DFT results

PBE run on Nb2WGe6 (C222) finished: ρ = 9.224 g/cm³, nearest-neighbor distance averaged over all atoms = 2.663 Å, cell length a = 4.956 Å, cell length b = 8.641 Å, unit cell dimension c = 6.772 Å, mean Nb-site bond distance (CN = 10) = 2.797 Å
r2SCAN run on YIn3N4 (Pm-3m) finished: ΔEf = -0.41 eV per atom